DFT results

| formula | case | theory | remark | mean energy of the second-lowest Sb p level in the valence band (above the valence band edge) [eV] | bottom of the second-lowest Sb p level in the valence band (above the valence band edge) [eV] | top of the second-lowest Sb p level in the valence band (above the valence band edge) [eV] | filling of the second-lowest Sb p level in the valence band [%] | share on Sb of the second-lowest Sb p level in the valence band [%] |
|---|---|---|---|---|---|---|---|---|
| 3C polytype of SiC (F-43m) with antimony substituting for 6.25% of the carbon at a dopant density of 3.0×10²¹ cm⁻³ | neutral dopants arranged periodically, fixed undoped r2SCAN cell, without spin-orbit interaction | HSE06 on r²SCAN geometries | not checked against measurements | -0.600 | -0.670 | -0.480 | 100 | 36 |